DFT results

Compound & Space group & Method & Theoretical energy gap [eV] \\
\hline
potassium trichloride (KCl3) & Pa-3 & DD-r²SCANH & 5.7 \\
GaIrTh & P-62m & r2SCAN & 0.0 \\
IrRh2H2 & I4/mmm & PBEsol & 0.0 \\
NbTi2Sc2C2N3 & R-3m & PBEsol & 0.0 \\